DFT results

Task: estimate the PET-OMat-S (machine-learned potential) result for NaLiClI in Cc.
Answer: E_mix (ref. Li₂ClI and Na₂ClI, both I-42d) -2.953 meV/atom